Calculated properties

r2SCAN+rVV10 run on hexagonal TlBiPo2 [P63/mmc] finished: formation energy from the elements = -0.2 eV per atom
r2SCAN meta-GGA run on hexagonal SrIr2ZnIn2 [P6/mmm] finished: formation energy from the elements = -0.3 eV per atom
r2SCAN+rVV10 run on triclinic PbTa(BF4)F6 [P1] finished: formation energy from the elements = -3.2 eV per atom
DFT (PBE) run on tetragonal AcTe2 [P4/nmm] finished: formation energy from the elements = -1.4 eV per atom
DFT (PBE) run on cubic CaSeO3 [P213] finished: formation energy from the elements = -1.9 eV per atom
r2SCAN+rVV10 run on monoclinic KBiPt2O6 [C2/m] finished: formation energy from the elements = -0.9 eV per atom
r2SCAN meta-GGA run on NbBe2H9 [P422] finished: formation energy from the elements = 0.0 eV per atom
r2SCAN meta-GGA run on trigonal Ba2MnTcO6 [P-3m1] finished: formation energy from the elements = -2.5 eV per atom
DFT (PBE) run on NbBi [P4/nmm] finished: formation energy from the elements = 0.0 eV per atom
r2SCAN meta-GGA run on orthorhombic Sr5Sn2P6 [Pbam] finished: formation energy from the elements = -1.0 eV per atom
r2SCAN+rVV10 run on rhombohedral ZnIn2S4 [R3m] finished: formation energy from the elements = -0.8 eV per atom
r2SCAN meta-GGA run on cubic YRu2 [Fd-3m], no spin finished: formation energy from the elements = -0.3 eV per atom